Measurements on unstrained ZnF2 (P42/mnm) find a band gap of 7.0 eV.
Q: What does PBE+D3(BJ) give for rutile ZnF2 (+0.75% shear strain between [001] and [100])?
A: The computed direct band gap is 3.441 eV.